DFT results

compound & system & theory & result \\
\hline
gaseous GeCl2(NH2)⁺ & singlet, cation of: amidodichlorogermanium & ωB97X-D3(BJ) & Ge(center)–Cl(ligand) distance 2.045 Å; Ge-N internuclear distance 1.729 Å; angle Cl-Ge-Cl 120 deg; Cl-Ge-N bond angle 120 deg \\
gaseous GeCl(NMe2)3 & - & PBE0-D3(BJ) & Ge-L bond length (L bound through Cl) 2.191 Å; shortest Ge-N bond in the coordination sphere of the central atom 1.805 Å; maximum Ge-N distance between the central atom and its ligands 1.818 Å; IAO atomic charge at the Ge centre 1.25 e; central-atom Ge charge from Bader charge analysis 2.14 e \\
gas-phase silylation TS for GeCl4 + SiHCl3 → GeCl3SiCl3 + HCl & on the singlet surface & ωB97X-D3(BJ) & breaking germanium–chlorine bond distance 2.53 Å; Mayer bond order for the Ge-Cl bond being cleaved 0.53; breaking hydrogen–silicon bond distance 1.76 Å; Mayer bond order for the H-Si bond being cleaved 0.35; bond-forming Ge···Si distance 2.75 Å; Mayer bond index for the forming Ge-Si bond 0.44 \\
gaseous GeClI2⁺ & singlet, cation of: chlorodiiodogermyl radical & ωB97X-D3(BJ) & Ge-Cl internuclear distance 2.062 Å; Ge(center)–I(ligand) distance 2.378 Å; Cl-Ge-I bond angle 118 deg; angle I-Ge-I 124 deg \\
the transition state of the gas-phase insertion GeCl4 + SiF2 → GeCl3SiClF2 & singlet path & ωB97X-D3(BJ) & breaking germanium–chlorine bond distance 2.27 Å; Mayer bond order for the Ge-Cl bond being cleaved 0.72; bond-forming Ge···Si distance 2.61 Å; Mayer bond index for the forming Ge-Si bond 0.58; bond-forming Si···Cl distance 2.49 Å; Mayer bond index for the forming Si-Cl bond 0.51 \\
gaseous GeCl2(PMe3) & - & PBE0-D3(BJ) & Ge-L bond length (L bound through Cl) 2.271 Å; Ge-L bond length (L bound through P) 2.477 Å; IAO atomic charge at the Ge centre 0.34 e; central-atom Ge charge from Bader charge analysis 0.97 e \\
first transition state in the aqueous cleavage of the Ge-Cl bond of Ge(OH)3-Cl by H3PO4 & 3 further explicit waters, etchant at 1 mol/L, associative path; at this point: Ge-O forms & B3LYP-D4/C-PCM & Ge–Cl distance to the leaving group 2.178 Å; magnitude of the imaginary frequency ν‡ 48 cm^-1; d(Ge–O) of the forming bond 2.663 Å; angle between the forming bond and the leaving-group bond 173 deg \\
vapor-phase abstraction reaction of GeCl4 with hydrogen atoms producing GeCl3 and HCl & - & ωB97X-D3(BJ) & reacting Ge-Cl bond length in reactant 1 2.11 Å; Mayer's bond order for the reacting germanium-chlorine bond in the first-listed reactant 1.12; Ge Hirshfeld charge (first reactant) 0.42 e \\
first-order saddle point on the gas-phase protolysis pathway from GeCl4 + HI to GeCl3I + HCl & on the singlet surface & ωB97X-D3(BJ) & breaking germanium–chlorine bond distance 2.37 Å; Mayer bond order for the Ge-Cl bond being cleaved 0.62; breaking hydrogen–iodine bond distance 1.93 Å; Mayer bond order for the H-I bond being cleaved 0.42; bond-forming Ge···I distance 2.79 Å; Mayer bond index for the forming Ge-I bond 0.66 \\